Computed values

When Mg2GaPN4 (I-4) is calculated with QSGW with the vertex, the fundamental gap from vertex-corrected quasiparticle self-consistent GW is 5.80 eV and the vertex-corrected QSGW direct band gap is 6.54 eV.
When CdGeSbP (No. 9) is calculated with r2SCAN+rVV10, the ρ is 5.34 g/cc, the decomposition energy (negative if stable) is 52 meV/atom and the atomization energy per atom is 2.98 eV per atom.
We ran HSE06+D3 on Cu$_2$CdGeTe$_3$S (No. 8) and found that its computed E$_g$ (direct) is 0.99 eV, its computed SOC-corrected band gap is 0.78 eV, its ρ is 6.01 g/cc and its decomposition energy (negative if stable) is 19 meV/atom.
We ran DFT-r2SCAN on In10Sn6S21 (P1) and found that its ΔH$_f$ is -0.66 eV per atom.
We ran DFT-r2SCAN on Hf$_5$ZrN$_6$ (No. 156) and found that its elastic shear modulus is 170 GPa and its Young modulus is 421 GPa.
When Zr replacing Mo ($\mathrm{Zr_{Mo}}$) in Ba$_7$Sr$_5$Mo$_4$N$_{16}$ (No. 4) is calculated with the study of a defect (r2SCAN, against HSE06's band edges), the ΔH$_f$ of the defect at E$_F$ = E$_{VBM}$ + E$_g$/2 in its most favorable growth limit is 2.33 eV.
We ran the study of adsorption in BEEF-vdW (on RPBE's structures) on the Sr$_3$Ni$_2$In$_3$(100) surface (No. 12) and found that its BEEF-vdW ensemble uncertainty in the H adsorption energy is 0.11 eV, its BEEF-vdW ensemble uncertainty in the O adsorption energy is 0.41 eV and its BEEF-vdW error estimate for the adsorption energy of hydrogen relative to that of oxygen is 0.32 eV.
We ran r2SCAN+rVV10 on Ba2Bi (I4/mmm) and found that its magnetization M is 0.00 μ_B/atom.
We ran DFT-HSE06 on BaEuZr$_2$O$_6$ (No. 123) (remark: the magnetic order is undecided) and found that its largest site-resolved magnetic moment is 6.90 μ_B, its spontaneous magnetization is 0.56 T and its E(lowest non-FM order) − E(FM) is 0.0 meV per magnetic atom.
We ran DFT-HSE06 on Ca$_4$ZrTi$_3$O$_{12}$ (No. 2) and found that its ΔH$_f$ is -3.30 eV per atom.
When Au replacing In ($\mathrm{Au_{In}}$) in β-indium monoselenide is calculated with r2SCAN+rVV10, against HSE06's band edges, the acceptor CTL w.r.t. VBM is 0.54 eV, the distance of the deepest charge transition level from the closer band edge is 0.54 eV, the defect PL peak position is 0.34 eV and the classical barrier for nonradiative carrier capture is 0.09 eV.
When Nd$_2$Co$_3$Al$_9$ (No. 63) is calculated with DFT-r2SCAN (remark: 4f moments left out), the magnetization M is 0.00 μ_B/atom.